Formula & Space group & experimental value & Method & Formation energy [eV per atom] \\
\hline
macedonite (PbTiO$_{3}$) & - & formation enthalpy = -1198.7 kJ/mol (macedonite, 298.15 K) & r²SCAN & -2.54 \\
BiSc2O2 & I4/mmm & - & r2SCAN+rVV10 & -2.83 \\
Ca$_{4}$SmO(BO$_{3}$)$_{3}$ & Cm, monoclinic & - & r2SCAN+rVV10 & -3.26 \\
AgZnGaPo$_{3}$ & Cm, monoclinic & - & r2SCAN+rVV10 & -0.14 \\
YBiSe$_{3}$ & R3m, rhombohedral & - & r²SCAN & -1.28 \\
TlGe$_{3}$SbTe$_{5}$ & R3m, rhombohedral & - & r2SCAN+rVV10 & -0.11 \\
Ge$_{2}$TeSe$_{2}$ & Cc, monoclinic & - & r2SCAN+rVV10 & -0.07 \\
Fe$_{7}$Ge$_{4}$ & Cmcm, orthorhombic & - & r²SCAN & 0.03 \\
NaAu3O4 & Pm-3n & - & r2SCANh & -0.39 \\
In$_{2}$Te$_{3}$ & Imm2, orthorhombic & In2Te3 (F-43m): formation enthalpy = -191.7 kJ/mol & r2SCAN+rVV10 & -0.41 \\
Cs$_{4}$RuO$_{5}$ & C2, monoclinic & - & r²SCAN & -1.45 \\
Rb$_{2}$Cd$_{2}$Si$_{2}$O$_{7}$ & C2/c, monoclinic & - & r2SCAN+rVV10 & -2.30 \\
Cu$_{6}$MnNbSe$_{8}$ & F$\bar{4}$3m, cubic & - & r²SCAN & -0.48 \\
Cu$_{2}$CdSiTe$_{4}$ & I$\bar{4}$2m, tetragonal & - & B3LYP & -0.33 \\
Pt & Im$\bar{3}$, cubic & - & r²SCAN & 0.13 \\
Heusler Ni2MnGe & Fm-3m & - & r²SCAN & -0.29 \\
Ba$_{3}$Ge$_{2}$Si$_{2}$ & Immm, orthorhombic & - & r²SCAN & -0.58 \\
Sc2Mo & P4/nmm & - & r2SCAN+rVV10 & 0.05 \\
LiVF3 & R3c & - & r2SCAN+U & -3.05 \\
TmGaO$_{3}$ & Pnma, orthorhombic & - & r²SCAN & -3.06 \\
La3Ti4O12 & Amm2 & - & r2SCAN+rVV10 & -3.62 \\
Tl$_{2}$MgF$_{4}$ & I4/mmm, tetragonal & - & r²SCAN & -2.74 \\
orthorhombic NdCoO$_{3}$ & Pnma, orthorhombic & - & r²SCAN & -2.52 \\
Pd$_{2}$AsTe & P2$_{1}$/c, monoclinic & - & r²SCAN & -0.33 \\
Rb$_{3}$BP$_{2}$ & C2/c, monoclinic & - & r2SCAN+rVV10 & -0.54 \\
Sr$_{5}$Ni$_{2}$Bi & I4/mcm, tetragonal & - & r²SCAN & -0.28 \\
Sr3Bi2O & Cmcm & - & r2SCAN+rVV10 & -1.66 \\
AgAsSe & Pnma, orthorhombic & - & r²SCAN & -0.09 \\
NaPd$_{2}$Te$_{3}$ & R$\bar{3}$m, rhombohedral & - & r²SCAN & -0.52 \\
tetragonal LiAlSe2 & I-42d, tetragonal & - & r²SCAN & -1.27 \\
CuV$_{5}$O$_{12}$ & C2, monoclinic & - & r2SCAN+U & -2.21 \\
AgAuO2 & P21/c & - & r²SCAN & -0.22 \\